Computed values

Task: estimate the RPBE on rescaled r2SCAN geometries result for F bound to the C vacancy in dimolybdenum carbide (Mo2C) (Pbcn, #60) (F next to 4 Mo and 2 C, including the vacancy's formation, F taken from F2 gas, removed C referred to the pure element) (remark: not checked against measurements).
Answer: solution energy without ZPE correction 1.36 eV and dissolution energy with r2SCAN zero-point correction 1.41 eV

Task: estimate the PBEsol on r2SCAN geometries result for an extra barium atom in porous organosilicate glass (SiCOH) with a 2:3 methyl-to-Si ratio (charge +2, Fermi level at mid-gap, mean over cells' lowest sites) (remark: not checked against measurements; the glass is a bond-switching model).
Answer: solution energy referenced to bulk Ba -1.24 eV and insertion energy relative to an isolated Ba atom -3.36 eV

Task: estimate the PBEsol on r2SCAN geometries result for the point defect Ta_Al in AlMo3 (Pm-3n, #223) (rich limits set by the pure elements or spontaneous vacancies, ignoring other compounds) (remark: not checked against measurements).
Answer: solution energy of Ta under Mo-rich conditions, relative to bulk Ta 0.43 eV and solution energy of Ta under Al-rich conditions, relative to bulk Ta 1.38 eV

Task: estimate the RPBE on r2SCAN geometries result for Sc on Nb's site in Nb2N (P-31m) (rich limits set by the pure elements or spontaneous vacancies, ignoring other compounds) (remark: not checked against measurements).
Answer: solution energy of Sc under Nb-rich conditions, relative to bulk Sc -0.59 eV and solution energy of Sc under N-rich conditions, relative to bulk Sc -1.80 eV

Task: estimate the RPBE on r2SCAN geometries result for the point defect Fe_Ta in N5Ta4 (I4/m, #87) (rich limits set by the pure elements or spontaneous vacancies, ignoring other compounds) (remark: not checked against measurements).
Answer: solution energy of Fe under Ta-rich conditions, relative to bulk Fe 2.51 eV and solution energy of Fe under N-rich conditions, relative to bulk Fe 0.74 eV

Task: estimate the PBEsol on r2SCAN geometries result for the point defect Zn_Nb in niobium diboride (NbB2) (P6/mmm, #191) (remark: not checked against measurements).
Answer: defect formation energy of dissolved Zn, chemical potentials fixed by bulk Zn and bulk Nb 3.26 eV

Task: estimate the DFT-r2SCAN result for the point defect Rh_Mo in molybdenum phosphide (MoP) (P-6m2, #187) (remark: not checked against measurements).
Answer: defect formation energy of dissolved Rh, chemical potentials fixed by bulk Rh and bulk Mo 1.12 eV

Task: estimate the DFT-r2SCAN result for a Bi dopant on an Al site in CuAl₂ (No. 140) (rich limits set by the pure elements or spontaneous vacancies, ignoring other compounds) (remark: not checked against measurements).
Answer: solution energy of Bi under Cu-rich conditions, relative to bulk Bi 1.44 eV and solution energy of Bi under Al-rich conditions, relative to bulk Bi 1.68 eV

Q: What does RPBE on r2SCAN geometries give for the point defect Ir_N in dititanium nitride (Ti2N) (P4_2/mnm, #136) (rich limits set by the pure elements or spontaneous vacancies, ignoring other compounds) (remark: not checked against measurements)?
A: The solution energy of Ir under Ti-rich conditions, relative to bulk Ir is 2.41 eV and the solution energy of Ir under N-rich conditions, relative to bulk Ir is 5.96 eV.

Q: What does r2SCAN+rVV10 give for one Kr atom in amorphous H12Si108 (a-Si:H, 10 at.% H) (at one cell's lowest site, centred 2.48 Å from the nearest atom of the undisturbed glass, closest contact Kr to H 2.69 Å) (remark: not checked against measurements; a learned potential made the glass)?
A: The solution energy E_sol (gas-phase reference, negative = bound) is -0.11 eV and the ZPE correction to the solution energy is 0.01 eV.

Task: estimate the DFT-r2SCAN result for the Cl–vacancy complex in silver (Ag) (Fm-3m, #225) (Cl next to 12 Ag, including the vacancy's formation, Cl taken from Cl2 gas) (remark: not checked against measurements).
Answer: solution energy without ZPE correction -0.03 eV and dissolution energy including zero-point vibrational energy -0.02 eV

Task: estimate the r2SCAN on r2SCAN+rVV10 geometries result for one triplet O2 molecule in glassy Y2O3 (at one cell's lowest site, centred 1.37 Å from the nearest atom of the undisturbed glass, closest contact O to O 2.54 Å) (remark: not checked against measurements; a learned potential made the glass; bonds of the glass change; the search can miss sites where the gas takes an electron or reacts; counted from a lower form of the glass; the gas is partly an ion, which semilocal DFT favours; some of the gas's spin passes to the glass).
Answer: solution energy E_sol (gas-phase reference, negative = bound) 0.42 eV